First-principles data

| Compound | Space group | Case | Method | Remark | Result |
|---|---|---|---|---|---|
| L12 TmAl3 | - | (111)-oriented surface, 7.2 Å thick film | DFT-r2SCAN | doubtful: the cell isn't fully relaxed | density of states within about 0.2 eV of the Fermi level 1.716 states/eV per atom; spin polarisation near the Fermi level -60.86 %; largest spin moment on one atom 1.672 μB |
| Au6Ag2Zn3 | C2/m, No. 12 | (100)-oriented surface, 13.9 Å thick film | DFT-r2SCAN | - | density of states within about 0.2 eV of the Fermi level 0.299 states/eV per atom |
| Pd2AuCuSn4 | - | slab model of the (10-10) surface, t ≈ 11 Å, outermost Sn atoms replaced with Pb | optPBE-vdW | - | density of states within about 0.2 eV of the Fermi level 0.490 states/eV per atom |
| MoRu6Al5 | Immm, No. 71 | (001)-oriented surface, 19.0 Å thick film | DFT-PBEsol | - | density of states within about 0.2 eV of the Fermi level 0.587 states/eV per atom |
| TaNb2Al9 | C2/m, No. 12 | (100)-oriented surface, 4.3 Å thick film | DFT-PBEsol | - | density of states within about 0.2 eV of the Fermi level 1.197 states/eV per atom |
| LaRhGa | P63/mmc, No. 194 | - | SOGGA | - | density of states within about 0.2 eV of the Fermi level 0.700 states/eV per atom |
| Sc2CoSiGe | C2/m, No. 12 | (001)-oriented surface, 8.3 Å thick film | DFT-r2SCAN | - | density of states within about 0.2 eV of the Fermi level 0.514 states/eV per atom |
| BaCa | P4/nmm | (001) surface, 9.0 Å film | DFT-r2SCAN | - | density of states within about 0.2 eV of the Fermi level 1.481 states/eV per atom |
| CaLa2Pd2 | P4/mbm, No. 127 | (101)-oriented surface, 12.7 Å thick film | DFT-r2SCAN | - | density of states within about 0.2 eV of the Fermi level 0.881 states/eV per atom |
| Sr3Au4Cu2 | C2/m | (110) surface, 8.3 Å film | r²SCAN+D3(BJ)-ATM+SOC | - | density of states within about 0.2 eV of the Fermi level 0.373 states/eV per atom |
| Cu2SbTe3 | Cc, No. 9 | (010)-oriented surface, 14.7 Å thick film | mBEEF | - | density of states within about 0.2 eV of the Fermi level 0.465 states/eV per atom |
| NbRh2Al | P4/mmm | (110) surface, 6.1 Å film | DFT-r2SCAN | - | density of states within about 0.2 eV of the Fermi level 0.603 states/eV per atom |